{"formula": "Sb-substituted ZnO (P63mc, Zn-site dopant fraction 6.25%, dopant concentration 2.6×10²¹ cm⁻³)", "case": "periodic array of neutral dopants, at the undoped r2SCAN lattice, site symmetry 1, no spin-orbit coupling", "xc": "LAK on r²SCAN geometries", "remark": "the same calculation in HSE06 missed its lab check; another form is close in energy, and other methods may prefer it", "computed change in the band gap on doping (between the host-like band edges) [eV]": 0.679}
{"formula": "heavily doped SiGe (F-43m) with 3.7% substitution of Ge by P ([P] = 8.7×10²⁰ cm⁻³)", "case": "ordered alloy supercell, periodic charge-neutral doping, pristine r2SCAN lattice constants, SOC not included", "xc": "TASK on r²SCAN geometries", "remark": "the same calculation in HSE06 missed its lab check", "computed change in the band gap on doping (between the host-like band edges) [eV]": -0.037}
{"formula": "4H-SiC (space group P6₃mc) in which Bi replaces 2.08% of the Si atoms (1.0×10²¹ cm⁻³)", "case": "periodic neutral impurity centers of 3m symmetry, pseudo-cubic site with a first shell of 4 C, pristine r2SCAN lattice vectors, non-SOC calculation", "xc": "TASK on r²SCAN geometries", "remark": "not checked against measurements; another form is close in energy, and other methods may prefer it", "computed change in the band gap on doping (between the host-like band edges) [eV]": -0.079}
{"formula": "Mg-doped GaN (P63mc, 2.08% of Ga sites substituted, 9.2×10²⁰ cm⁻³)", "case": "periodically repeated neutral dopants, lattice constants fixed at the undoped r2SCAN values, no SOC", "xc": "LAK on r²SCAN geometries", "remark": "the same calculation in HSE06 missed its lab check", "computed change in the band gap on doping (between the host-like band edges) [eV]": 0.029}
{"formula": "3C-SiC (F-43m) with Sb on 3.12% of the Si sites (1.5×10²¹ cm⁻³)", "case": "periodic array of neutral dopants, at the undoped r2SCAN lattice, no spin-orbit coupling", "xc": "LAK on r²SCAN geometries", "remark": "the same calculation in HSE06 missed its lab check", "computed change in the band gap on doping (between the host-like band edges) [eV]": -0.067}
{"formula": "Si₃Ge (P-4m2) at a substitutional B doping level of 1.5×10²¹/cm³ (4.17% of Si positions)", "case": "ordered alloy, periodic array of neutral dopants, site beside 4 Si, at the undoped r2SCAN lattice, site symmetry -42m, no spin-orbit coupling", "xc": "HSE06 on r²SCAN geometries", "remark": "this method missed its lab check; another form is close in energy, and other methods may prefer it", "computed change in the band gap on doping (between the host-like band edges) [eV]": -0.143}
{"formula": "heavily carbon-doped SiGe (F-43m, 1.5×10²¹ dopant atoms/cm³ on 6.25% of the silicon sites)", "case": "ordered alloy supercell, periodic charge-neutral doping, pristine r2SCAN lattice constants, SOC not included", "xc": "HSE06 on r²SCAN geometries", "remark": "this method missed its lab check; other states lie between the host-like edges", "computed change in the band gap on doping (between the host-like band edges) [eV]": 0.021}
{"formula": "F-doped ZnO (P63mc, 2.08% of O sites substituted, 8.8×10²⁰ cm⁻³)", "case": "periodically repeated neutral dopants, lattice constants fixed at the undoped r2SCAN values, no SOC", "xc": "r2SCAN", "remark": "the same calculation in HSE06 missed its lab check", "computed change in the band gap on doping (between the host-like band edges) [eV]": -0.041}
{"formula": "tantalum-doped In₂O₃ (Ia-3) with [Ta_In] = 1.9×10²¹ cm⁻³ (6.25% of that sublattice)", "case": "charge-neutral periodic doping, site bonded to 6 oxygen atoms, cell fixed to the undoped r2SCAN lattice, dopant site symmetry 2, no spin-orbit interaction", "xc": "HSE06 on r²SCAN geometries", "remark": "this method missed its lab check; another form is close in energy, and other methods may prefer it", "computed change in the band gap on doping (between the host-like band edges) [eV]": -0.105}
{"formula": "Tl-doped Si (Fd-3m, 3.12 at.% substitutional Tl, 1.5×10²¹ cm⁻³)", "case": "periodically repeated neutral dopants, lattice constants fixed at the undoped r2SCAN values, no SOC", "xc": "HSE06 on r²SCAN geometries", "remark": "this method missed its lab check", "computed change in the band gap on doping (between the host-like band edges) [eV]": -0.294}
{"formula": "4H-SiC (P63mc) with Sb on 6.25% of the Si sites (3.0×10²¹ cm⁻³)", "case": "periodic array of neutral dopants, site beside 4 C (quasi-cubic), at the undoped r2SCAN lattice, site symmetry 3m, no spin-orbit coupling", "xc": "r2SCAN", "remark": "the same calculation in HSE06 missed its lab check; another form is close in energy, and other methods may prefer it", "computed change in the band gap on doping (between the host-like band edges) [eV]": -0.111}
{"formula": "thallium-doped In₂O₃ (Ia-3) with [Tl_In] = 1.9×10²¹ cm⁻³ (6.25% of that sublattice)", "case": "charge-neutral periodic doping, site bonded to 6 oxygen atoms, cell fixed to the undoped r2SCAN lattice, dopant site symmetry 2, no spin-orbit interaction", "xc": "TASK on r²SCAN geometries", "remark": "the same calculation in HSE06 missed its lab check; another form is close in energy, and other methods may prefer it; other states lie between the host-like edges", "computed change in the band gap on doping (between the host-like band edges) [eV]": -0.240}